Computed values

According to r²SCAN, palladium tetrafluoride [P41212] has a density of 4.53 g/cm³, an energy above competing phases of 31 meV/atom and a cohesive energy of 2.85 eV/atom.